First-principles data

crystal & symmetry & case & theory & remark & result & experiment \\
\hline
Ni3S2 & R32 & (0001) surface, 14.0 Å film & DFT (PBEsol) & - & surface formation energy 1.55 J/m2 & - \\
CdSb$_{2}$ & Pna2$_{1}$ & (100) surface, t$_{film}$ = 5.7 Å & PBE+D3(BJ) & doubtful: it includes the strain energy of another functional's geometry & surface formation energy 0.39 J/m2 & - \\
ordered GeS$_{0.5}$Se$_{0.5}$ & Pmc2$_{1}$ & - & DFT-LDA & doubtful: it includes the strain energy of another functional's geometry & ΔH$_{f}$ -0.28 eV/atom & - \\
In2CS & P3m1 & Ti substituting for In (4-fold site), under +1% of biaxial strain in the (0001) plane (on the ordered crystal's own axes), 1 in 18 & SevenNet-0 (machine-learned potential) & - & substitution energy -1.96 eV & - \\
Ga$_{4}$PAs$_{2}$Sb & R3m & substitutional Ge on the Sb site, sublattice concentration 1/4 & DFT (PBEsol) & doubtful & substitution energy 0.05 eV & - \\
Mg3P2 & P-3m1 & (11-20) surface, 10.3 Å film & r2SCAN meta-GGA & - & ionisation energy 4.54 eV & - \\
In$_{4}$Sb$_{3}$N & P$\bar{4}$3m & - & MACE-MPA-0 (machine-learned potential) & - & mean atomic volume 29.7 A^3/atom & - \\
NbP & I4$_{1}$md & (110) surface, t$_{film}$ = 8.3 Å & DFT (PBE) & - & ionisation energy 3.97 eV & - \\
HfZrTiN$_{3}$ & C2 & substitutional S on the N site (site 3 of 3), sublattice concentration 1/15 & r2SCAN meta-GGA & - & unit cell dimension a 5.528 Å; unit-cell parameter b 9.597 Å; length of lattice vector c 3.185 Å; mean dopant-site bond length (CN = 6) 2.461 Å; ΔV/V (per-atom volumes) 3.449 % & - \\
ordered ZnSe$_{0.5}$S$_{0.5}$ & P$\bar{4}$m2 & - & r2SCAN meta-GGA & - & unit cell dimension a 3.909 Å; length of lattice vector c 5.526 Å; crystal density 4.756 g/cm3; average nearest-neighbour interatomic distance 2.373 Å; average distance between S and its 4 nearest neighbours 2.353 Å & - \\
A15 Ti$_{3}$Au & - & substitutional Li on the Au site, sublattice concentration 1/8 & optB86b-vdW & doubtful: it includes the strain energy of another functional's geometry & substitution energy 2.99 eV & - \\
NiSi$_{2}$ & Fm$\bar{3}$m & neutral Si antisite on the Ni site, 24-atom supercell, Si-rich conditions & optB88-vdW & doubtful: it includes the strain energy of another functional's geometry & defect formation enthalpy ΔH$_{f}$ 2.95 eV & - \\
ZrNi4Zn & F-43m & neutral Ni vacancy, 24-atom cell & DFT (PBEsol) & - & density of electronic states g(E) within roughly 0.4 eV on either side of the Fermi level 0.698 states/eV per atom & - \\
Heusler Ni$_{2}$MnSn & - & (110) surface, t$_{film}$ = 6.4 Å & DFT (PBE) & - & average nearest-neighbour interatomic distance 2.552 Å; slab thickness between the outermost nuclei 4.717 Å; minimum atomic pair distance r$_{min}$ 2.490 Å & - \\
ErTaO$_{4}$ & I$\bar{4}$m2 & - & DFT (PBEsol) & - & ΔH$_{f}$ -3.14 eV/atom & - \\
SnSe$_{2}$ & - & atomically thin sheet, +0.5% in-plane biaxial strain & PBE+D3(BJ) & - & electron affinity (EA) 5.24 eV & - \\
CoNiSi$_{4}$ & R$\bar{3}$m & substitutional Cu on the Si site (10-fold site), sublattice concentration 1/16 & DFT-LDA & doubtful: it includes the strain energy of another functional's geometry & substitution energy 1.39 eV & - \\
ordered CaI$_{0.25}$Br$_{1.75}$ & Cm & - & r2SCAN meta-GGA & - & average distance between Br and its 3 nearest neighbours 2.915 Å; average distance between I and its 3 nearest neighbours 3.095 Å & - \\
Pt$_{2}$SSe$_{2}$Te & Pm & - & optB88-vdW & doubtful: it relaxed to a cell whose proportions differ from the given one's by over 8% & ΔH$_{f}$ -0.37 eV/atom & - \\
fluorite-type CoSi$_{2}$ & Fm$\bar{3}$m & (110) surface, t$_{film}$ = 9.4 Å & DFT (PBEsol) & - & WF 4.96 eV & CoSi2 (Fm-3m): work function 4.4 eV \\
ZrNbC$_{2}$ & R$\bar{3}$m & - & r2SCAN meta-GGA & - & unit cell dimension a 3.241 Å; length of lattice vector c 15.94 Å; crystal density 7.153 g/cm3; average nearest-neighbour interatomic distance 2.277 Å; minimum atomic pair distance r$_{min}$ 2.259 Å & - \\
B1 CeS & - & (110) surface, t$_{film}$ = 11.9 Å & DFT (PBEsol) & - & surface formation energy 1.42 J/m2 & - \\
Hf2ZrTiO8 & P-42m & - & DFT (PBEsol) & - & ε$_{∞}$ (isotropic average) 5.649; directionally averaged long-wavelength refractive index 2.377; double refraction (n$_{e}$ − n$_{o}$) 0.000 & - \\
CdSiCTe & P3m1 & substitutional B on the Si site, sublattice concentration 1/9 & DFT (PBEsol) & - & unit cell dimension a 3.830 Å; length of lattice vector c 6.747 Å; mean separation between the doped site and its nearest neighbour (NN) 1.436 Å; ΔV/V (per-atom volumes) -1.371 % & - \\
InAlPSb & R3m & neutral In monovacancy, 28-atom simulation cell & r2SCAN meta-GGA & doubtful: the moment doesn't fit the electron count, so bands are partly filled on this k-mesh & calculated largest E$_{g}$ near the Fermi energy 0.834 eV; calculated E$_{LUMO}$ − E$_{HOMO}$ 0.000 eV & - \\
fcc Pt & - & - & SevenNet-0 (machine-learned potential) & - & modulus of rigidity (Hill average) 47.03 GPa; Young's modulus (Voigt–Reuss–Hill average) 132.8 GPa; elastic stiffness coefficient c$_{11}$ 279.9 GPa; elastic stiffness coefficient c$_{12}$ 236.8 GPa; elastic stiffness coefficient c$_{44}$ 78.77 GPa; Poisson's ratio (Voigt–Reuss–Hill average) 0.412 & shear modulus 63 GPa, Young's modulus 168 GPa (fcc), C11 347 GPa (cubic, single crystal, 298 K), C12 250.7 GPa (fcc, 298 K), C44 76.5 GPa (fcc), Poisson's ratio 0.39 \\
In3As2Sb & Pm & Se substituting for Sb (site 1 of 2), 1 in 4 & DFT (PBE) & - & unit cell dimension a 7.789 Å; unit-cell parameter b 4.474 Å; length of lattice vector c 10.93 Å; mean dopant-site bond length (CN = 4) 2.814 Å; ΔV/V (per-atom volumes) -0.246 % & - \\
CaBr$_{2}$ & - & thin (001)-oriented layer, ~11 Å thick, outermost Ca replaced by Pb & DFT (PBE) & - & ionisation energy 6.14 eV & - \\
Au$_{5}$Cd$_{8}$ & I$\bar{4}$3m & neutral Cd antisite on the Au site (13-fold site), 26-atom simulation cell & DFT (PBE) & doubtful & density of electronic states g(E) within roughly 0.4 eV on either side of the Fermi level 0.181 states/eV per atom & - \\
LaBi$_{3}$ & - & thin (111)-oriented layer, ~9 Å thick, outermost Bi replaced by Sn & DFT (PBE) & - & calculated band gap 0.00 eV & - \\
ordered TlCl$_{0.5}$I$_{0.5}$ & Amm2 & atomically thin sheet, 1-layer slab & HSE06@PBE & doubtful & electron affinity (EA) 2.54 eV & - \\
In$_{2}$Ga$_{2}$Sb$_{3}$P & R3m & - & PET-MAD-S 1.6 (machine-learned potential) & - & ΔH$_{f}$ -0.18 eV/atom & - \\